DFT results

According to DFT-PBEsol, RuMo2Si6 in P-3m1 (pressure: 3 GPa) has an atomic volume of 14.9 Å3/atom.
At the PET-OMAD-S (machine-learned potential) level, Ba2ZrTiO6 in Amm2 (biaxial ε∥ = +1%, (001) plane) shows an atomic volume of 14.0 Å3/atom.